DFT results

Formula  Case  Theory  Remark  E<sub>B</sub>(C 1s) − E<sub>B</sub>(C 1s of C bonded to 3 H and C in gaseous AlEt3) [eV]  Initial-state component of the C 1s core-level binding energy shift, referenced to C bonded to 3 H and C in isolated gas-phase AlEt3 [eV]  Final-state relaxation contribution to the C 1s core-level binding-energy shift vs. gaseous AlEt3 (C bonded to 3 H and C) [eV]
AlN(0001), with NH2 on three in four of the top Al atoms and NH3 on the rest  C atom (bonded to 3 H and C; one of 3 alike) of intact adsorbed AlEt3, coverage 1.00 per nm²  r²SCAN ΔSCF on r²SCAN+rVV10 geometries  not checked against measurements; the slab has an unscreened polarization field  -2.13  -1.08  -1.05